{"formula": "SrSi4O9", "sg": "C2", "xc": "mTASK", "remark": "doubtful", "hole mass (harmonic mean over directions) [m_e]": 2.205}
{"formula": "RhInLi2O4", "sg": "P2/m", "xc": "r2SCAN meta-GGA", "hole mass (harmonic mean over directions) [m_e]": 2.153}
{"formula": "VCdMgO4", "sg": "Cm", "xc": "HSE12", "remark": "doubtful", "hole mass (harmonic mean over directions) [m_e]": 2.196}
{"formula": "GaAl3P3Sb", "sg": "Cm", "xc": "DFT-LDA", "remark": "doubtful: the gap is so narrow that the bands may be inverted", "hole mass (harmonic mean over directions) [m_e]": 0.291}
{"formula": "Nb2BaF6", "sg": "P-31m", "xc": "DFT-LDA", "remark": "doubtful: the gap is so narrow that the bands may be inverted", "hole mass (harmonic mean over directions) [m_e]": 0.191}
{"formula": "InAlN2", "sg": "P3m1", "case": "+1% uniaxial strain along [0001]", "xc": "GGA-PBEsol", "hole mass (harmonic mean over directions) [m_e]": 0.378, "energy relative to the unstrained cell [meV/atom]": 1.106, "uniaxial stress, positive in tension [GPa]": 2.867}
{"formula": "AgAuCs4As2", "sg": "C2/m", "xc": "r2SCAN+D3(BJ)-ATM", "hole mass (harmonic mean over directions) [m_e]": 1.106}
{"formula": "YInW2O8", "sg": "P-3m1", "xc": "GGA-PBEsol", "hole mass (harmonic mean over directions) [m_e]": 1.783, "shear modulus (Hill average) [GPa]": 12.28, "Young's modulus (Hill average) [GPa]": 32.77, "elastic constant C11 [GPa]": 69.15, "elastic constant C12 [GPa]": 36.73}
{"formula": "TiCs2Cl4Br2", "sg": "C2/m", "xc": "GGA-PBEsol", "remark": "doubtful", "hole mass (harmonic mean over directions) [m_e]": 2.485}
{"formula": "GaPSe4", "sg": "P-42c", "xc": "HLE17", "hole mass (harmonic mean over directions) [m_e]": 1.337}
{"formula": "CdCa2S3", "sg": "Immm", "xc": "r2SCAN+D3(BJ)-ATM", "remark": "doubtful", "hole mass (harmonic mean over directions) [m_e]": 0.653}
{"formula": "TlTeS", "sg": "P1", "xc": "GGA-PBEsol", "hole mass (harmonic mean over directions) [m_e]": 0.156, "shear modulus (Hill average) [GPa]": 11.97, "Young's modulus (Hill average) [GPa]": 29.72, "Poisson's ratio (Hill average)": 0.241, "longitudinal speed of sound in a polycrystal [km/s]": 2.237}
{"formula": "CaCd2ZnTe4", "sg": "R3m", "xc": "rVV10+U", "hole mass (harmonic mean over directions) [m_e]": 0.352}
{"formula": "Cu2InGaO4", "sg": "P2/m", "xc": "DFT-LDA", "remark": "doubtful", "hole mass (harmonic mean over directions) [m_e]": 1.127}
{"formula": "Ca2SrS3", "sg": "P-3m1", "xc": "mBJ", "hole mass (harmonic mean over directions) [m_e]": 0.658}
{"formula": "PtBaTeO6", "sg": "P312", "xc": "GGA-PBEsol", "hole mass (harmonic mean over directions) [m_e]": 3.151, "shear modulus (Hill average) [GPa]": 39.39, "Young's modulus (Hill average) [GPa]": 104.5, "elastic constant C11 [GPa]": 194.4, "elastic constant C12 [GPa]": 106.4}
{"formula": "AlGa6AsSb6", "sg": "Imm2", "xc": "SG4", "remark": "doubtful: the gap is so narrow that the bands may be inverted", "hole mass (harmonic mean over directions) [m_e]": 0.053}
{"formula": "MnAu2GeS4", "sg": "I-4", "xc": "HLE17", "hole mass (harmonic mean over directions) [m_e]": 1.057, "largest spin moment on one atom [μB]": 4.448}
{"formula": "Y3NO3", "sg": "R-3m", "xc": "EV93", "hole mass (harmonic mean over directions) [m_e]": 1.075}
{"formula": "Ga2MgGeN4", "sg": "I-42m", "xc": "PBEsol+D3(BJ)", "hole mass (harmonic mean over directions) [m_e]": 0.510}
{"formula": "ordered RbSbS0.5Te1.5", "sg": "P1", "xc": "AK13", "remark": "doubtful", "hole mass (harmonic mean over directions) [m_e]": 2.376}
{"formula": "ordered Na0.5Rb0.5BiSe2", "sg": "C2", "xc": "r2SCAN meta-GGA", "remark": "doubtful: two programs disagree under PBEsol", "hole mass (harmonic mean over directions) [m_e]": 2.127}
{"formula": "ordered Ga0.5Al0.5Sb", "sg": "Pmn21", "xc": "r2SCAN meta-GGA", "hole mass (harmonic mean over directions) [m_e]": 0.160}
{"formula": "ordered Al3.5Ga0.5CO4", "sg": "Cm", "xc": "r2SCAN meta-GGA", "remark": "doubtful", "hole mass (harmonic mean over directions) [m_e]": 5.899}